First-principles data

formula, space group, case, theory, ∫(ρ↑ − ρ↓) dV over the atom's Voronoi cell [electrons], atomic s spin population ρs (PAW sphere) [electrons], spin-up minus spin-down p occupation in the atom's PAW sphere [electrons], d-projected spin magnetization within the atom's PAW sphere [electrons]
4H-SiC, #186, "defect pair of substitutional O on the C site and substitutional B on the C site, 4H polytype, charge 0, spin 1/2, on the hexagonal site of C and the quasi-cubic site of C, about Cs symmetry, nucleus: Si with 4 C at 1.86 to 1.89 Å, 2.9 Å from the atom with the most spin, mean of 2 alike", HSE06, 0.026, 0.004, 0.004, 0.006